ZrCuGe (P4/nmm, tetragonal) by MS2 => density of electronic states g(E) within roughly 0.2 eV on either side of the Fermi level 0.389 states/eV per atom
Hf2VSe4Te2 (P3m1), on the lattice of Mo2VSe4Te2 by optPBE-vdW => density of electronic states g(E) within roughly 0.2 eV on either side of the Fermi level 0.459 states/eV per atom, spin polarization near the Fermi level -1.81 %, largest on-site spin moment 0.819 Bohr magnetons
Lu4AsTe3 (Cmmm) by HSE06 => density of electronic states g(E) within roughly 0.2 eV on either side of the Fermi level 0.315 states/eV per atom
Hf6NiBi2 (P-62m, hexagonal) by r2SCAN => density of electronic states g(E) within roughly 0.2 eV on either side of the Fermi level 0.570 states/eV per atom